DFT results

Q: What does r²SCAN give for Sr$_3$Mg$_2$In [P-3m1]?
A: The ratio of the second-greatest to the greatest of the three principal plasma energies is 0.98, the share of sunlight that a flat surface absorbs is 36 %, the transmittance of daylight through a film 200 nm thick is 0.00 %, the plasmonic quality −ε1/ε2 at 555 nm is 0.85, the reflectance at 555 nm is 66 % and the contrast of the reflectance between polarisations at 555 nm is 3 points.

Task: estimate the r²SCAN result for Nd4InTe3 [I4/mmm].
Answer: ratio of the second-greatest to the greatest of the three principal plasma energies 1, share of sunlight that a flat surface absorbs 56 %, transmittance of daylight through a film 10 nm thick 44 %, plasmonic quality −ε1/ε2 at 633 nm 0.00, reflectance at 633 nm 39 % and contrast of the reflectance between polarisations at 633 nm 8 points

Q: What does r2SCAN+rVV10 give for Ta$_2$Se [P4/nmm]?
A: The ratio of the second-greatest to the greatest of the three principal plasma energies is 1, the share of sunlight that a flat surface absorbs is 45 %, the transmittance of daylight through a film 10 nm thick is 32 %, the plasmonic quality −ε1/ε2 at 633 nm is 0.14, the reflectance at 633 nm is 54 % and the contrast of the reflectance between polarisations at 633 nm is 10 points.

Q: What does r²SCAN give for Y$_3$Cu$_2$Ga$_7$ [Cmmm]?
A: The ratio of the second-greatest to the greatest of the three principal plasma energies is 0.93, the share of sunlight that a flat surface absorbs is 38 %, the transmittance of daylight through a film 10 nm thick is 25 %, the plasmonic quality −ε1/ε2 at 633 nm is 0.22, the reflectance at 633 nm is 58 % and the contrast of the reflectance between polarisations at 633 nm is 7 points.

Q: What does r²SCAN give for Ho$_4$Cd [I4/mmm]?
A: The ratio of the second-greatest to the greatest of the three principal plasma energies is 1, the share of sunlight that a flat surface absorbs is 40 %, the plasmonic quality −ε1/ε2 at 1064 nm is 0.31, the reflectance at 1064 nm is 66 % and the contrast of the reflectance between polarisations at 1064 nm is 3 points.

Task: estimate the r²SCAN result for CoHf6N4 [Cmcm].
Answer: ratio of the second-greatest to the greatest of the three principal plasma energies 0.95, share of sunlight that a flat surface absorbs 42 %, transmittance of daylight through a film 10 nm thick 29 %, plasmonic quality −ε1/ε2 at 633 nm 0.21, reflectance at 633 nm 56 % and contrast of the reflectance between polarisations at 633 nm 12 points

Task: estimate the r²SCAN result for LaNiCuSn2 [P4/nmm].
Answer: ratio of the second-greatest to the greatest of the three principal plasma energies 1, share of sunlight that a flat surface absorbs 46 %, transmittance of daylight through a film 10 nm thick 33 %, plasmonic quality −ε1/ε2 at 633 nm 0.00, reflectance at 633 nm 45 % and contrast of the reflectance between polarisations at 633 nm 4 points

Q: What does r2SCAN+rVV10 give for Ca$_4$MgSn$_3$ [I4/mcm]?
A: The ratio of the second-greatest to the greatest of the three principal plasma energies is 1, the share of sunlight that a flat surface absorbs is 51 %, the transmittance of daylight through a film 200 nm thick is 0.00 %, the plasmonic quality −ε1/ε2 at 555 nm is 0.00, the reflectance at 555 nm is 46 % and the contrast of the reflectance between polarisations at 555 nm is 10 points.

Q: What does r²SCAN give for LaMg$_{12}$ [I4/mmm]?
A: The ratio of the second-greatest to the greatest of the three principal plasma energies is 0.63, the share of sunlight that a flat surface absorbs is 23 %, the transmittance of daylight through a film 10 nm thick is 22 %, the plasmonic quality −ε1/ε2 at 633 nm is 1.29, the reflectance at 633 nm is 80 % and the contrast of the reflectance between polarisations at 633 nm is 3 points.

Q: What does r²SCAN give for BaRh$_2$Ga$_2$ [Fddd] (remark: only rough, in a semimetal)?
A: The ratio of the second-greatest to the greatest of the three principal plasma energies is 0.86.

Task: estimate the r²SCAN result for Sc9Al3N2 [P-3m1].
Answer: ratio of the second-greatest to the greatest of the three principal plasma energies 1, share of sunlight that a flat surface absorbs 50 %, transmittance of daylight through a film 10 nm thick 26 %, plasmonic quality −ε1/ε2 at 633 nm 0.00, reflectance at 633 nm 50 % and contrast of the reflectance between polarisations at 633 nm 1 points

Task: estimate the r2SCAN+rVV10 result for orthorhombic NiGe [Pnma].
Answer: ratio of the second-greatest to the greatest of the three principal plasma energies 0.96, share of sunlight that a flat surface absorbs 44 %, transmittance of daylight through a film 10 nm thick 21 %, plasmonic quality −ε1/ε2 at 633 nm 0.00, reflectance at 633 nm 56 % and contrast of the reflectance between polarisations at 633 nm 12 points

Q: What does r²SCAN give for Ta$_2$NbMoTe$_8$ [Imm2]?
A: The ratio of the second-greatest to the greatest of the three principal plasma energies is 0.74, the share of sunlight that a flat surface absorbs is 62 %, the plasmonic quality −ε1/ε2 at 1550 nm is 0.00, the reflectance at 1550 nm is 32 % and the contrast of the reflectance between polarisations at 1550 nm is 30 points.

Q: What does r2SCAN+rVV10 give for Ti5O2 [C2/c]?
A: The ratio of the second-greatest to the greatest of the three principal plasma energies is 0.77, the share of sunlight that a flat surface absorbs is 45 %, the transmittance of daylight through a film 10 nm thick is 20 %, the plasmonic quality −ε1/ε2 at 633 nm is 0.00, the reflectance at 633 nm is 52 % and the contrast of the reflectance between polarisations at 633 nm is 6 points.

Q: What does r²SCAN give for PtSbTe [P213]?
A: The ratio of the second-greatest to the greatest of the three principal plasma energies is 1, the share of sunlight that a flat surface absorbs is 47 %, the transmittance of daylight through a film 10 nm thick is 19 %, the plasmonic quality −ε1/ε2 at 633 nm is 0.00, the reflectance at 633 nm is 48 % and the contrast of the reflectance between polarisations at 633 nm is 0 points.

Q: What does r²SCAN give for MnVS$_3$ [R-3]?
A: The ratio of the second-greatest to the greatest of the three principal plasma energies is 1, the share of sunlight that a flat surface absorbs is 63 %, the transmittance of daylight through a film 10 nm thick is 53 %, the plasmonic quality −ε1/ε2 at 633 nm is 0.00, the reflectance at 633 nm is 24 % and the contrast of the reflectance between polarisations at 633 nm is 1 points.